An ordered monolayer of the sulfonic acid C4H10O3S (R-SO3H → RSO3* + ½ H2, R = butyl) on bare W(110) (3.54 molecules per nm², 1 per cell) was studied in optB88-vdW on rev-vdW-DF2 geometries (remark: this kind of calculation missed its lab check; such changes were mostly too negative; noisy by about 0.05 eV), where its change in work function on coating equals -2.99 eV. Within BEEF-vdW on rev-vdW-DF2 geometries, an ordered monolayer of the thiol C4H10S (R-SH → RS* + H*, R = butyl, H* on a surface anion) on bare rutile TiO2(110) (2.61 molecules per square nanometre, with 1 in the computational cell) (remark: this kind of calculation missed its lab check; sensitive to the slab's thickness; such changes were mostly too negative) is found to have a change in work function on coating (the step in the vacuum level, with no band bending) of -0.64 eV. Within rev-vdW-DF2, an ordered monolayer of the alkyne C20H38 (R-C≡CH → RCC* + ½ H2, R = octadecyl) on bare Ru(0001) substrate (5.29 molecules per square nanometre, with 1 in the computational cell) (remark: this kind of calculation missed its lab check; such changes were mostly too negative) is found to have a change in work function on coating of -1.53 eV. An ordered monolayer of the thiol C11H24OS (R-SH → RS* + H*, R = 11-hydroxyundecyl, H* on a surface anion) on bare Cu2O(111) surface (3.23 molecules per square nanometre, with 1 in the computational cell) was studied in rev-vdW-DF2 (remark: this kind of calculation missed its lab check; such changes were mostly too negative; a non-stoichiometric surface may be more stable; includes a rearrangement of the surface), where its change in work function on coating (the step in the vacuum level, with no band bending) equals -1.67 eV. Within optB88-vdW on rev-vdW-DF2 geometries, an ordered monolayer of the carboxylic acid C3H6O2 (R-COOH → RCOO* + H*, R = ethyl, H* on a surface anion) on Al2O3(0001) (α phase, clean surface) (2.56 molecules per square nanometre, with 1 in the computational cell) (remark: this kind of calculation missed its lab check; such changes were mostly too negative) is found to have a change in work function on coating (the step in the vacuum level, with no band bending) of -0.48 eV. An ordered monolayer of the phosphonic acid C6H7O3P (R-PO(OH)2 → RPO3* + H2, R = phenyl) on bare Cu(100) substrate (5.26 molecules per square nanometre, with 2 in the computational cell) was studied in optB88-vdW on rev-vdW-DF2 geometries (remark: this kind of calculation missed its lab check; such changes were mostly too negative; noisy by about 0.05 eV), where its change in work function on coating equals -0.04 eV. Within rev-vdW-DF2, an ordered monolayer of the phosphonic acid C10H6F17O3P (R-PO(OH)2 → RPO3* + H2, R = 1H,1H,2H,2H-perfluorodecyl) on bare Mo(110) substrate (2.86 molecules per square nanometre, with 1 in the computational cell) (remark: this kind of calculation missed its lab check; such changes were mostly too negative) is found to have a change in work function on coating of -0.85 eV. Within BEEF-vdW on rev-vdW-DF2 geometries, an ordered monolayer of the phosphonic acid C11H25O4P (R-PO(OH)2 → RPO3H* + H*, R = 11-hydroxyundecyl, H* on a surface anion) on bare monoclinic WO3(001) substrate (1.84 molecules per square nanometre, with 1 in the computational cell) (remark: this kind of calculation missed its lab check; such changes were mostly too negative; protons moved, so the layer isn't quite the equation's product) is found to have a change in work function on coating (the step in the vacuum level, with no band bending) of -0.71 eV. Within BEEF-vdW on rev-vdW-DF2 geometries, an ordered monolayer of the carboxylic acid C12H24O2 (R-COOH → RCOO* + H*, R = undecyl, H* on a surface anion) on bare monoclinic HfO2(-111) (4.58 molecules per nm², 2 per cell) (remark: this kind of calculation missed its lab check; such changes were mostly too negative) is found to have a change in work function on coating (the step in the vacuum level, with no band bending) of -1.30 eV. Within r2SCAN+rVV10 on rev-vdW-DF2 geometries, an ordered monolayer of the aminosilane C15H35NOSi (O-H* + R-SiMe2(NMe2) → O-SiMe2R* + HNMe2, R = 11-hydroxyundecyl) on α-quartz SiO2(0001) with 9.7 geminal silanols per nm² (3.25 molecules per nm², 2 per cell) (remark: this kind of calculation missed its lab check; such changes were mostly too negative) is found to have a change in work function on coating (the step in the vacuum level, with no band bending) of -0.93 eV. An ordered monolayer of the carboxylic acid C13H26O2 (R-COOH → RCOO* + ½ H2, R = dodecyl) on bare Ag(111) (3.97 molecules per nm², 2 per cell) was studied in BEEF-vdW on rev-vdW-DF2 geometries (remark: this kind of calculation missed its lab check; such changes were mostly too negative), where its change in work function on coating equals -0.20 eV. An ordered monolayer of the phosphonic acid C8H19O3P (R-PO(OH)2 → RPO3* + H2, R = octyl) on bare Au(111) (4.58 molecules per nm², 1 per cell) was studied in r2SCAN+rVV10 on rev-vdW-DF2 geometries (remark: this kind of calculation missed its lab check; such changes were mostly too negative; without the herringbone reconstruction), where its change in work function on coating equals 0.30 eV. Within rev-vdW-DF2, an ordered monolayer of the alcohol C8H18O (R-OH → RO* + ½ H2, R = octyl) on bare Co(0001) substrate (4.76 molecules per square nanometre, with 1 in the computational cell) (remark: this kind of calculation missed its lab check; such changes were mostly too negative) is found to have a change in work function on coating of -2.07 eV. An ordered monolayer of the thiol C11H24S (R-SH → RS* + ½ H2, R = undecyl) on bare TiN(100) surface (4.48 molecules per square nanometre, with 2 in the computational cell) was studied in BEEF-vdW on rev-vdW-DF2 geometries (remark: this kind of calculation missed its lab check; such changes were mostly too negative), where its change in work function on coating equals 1.02 eV.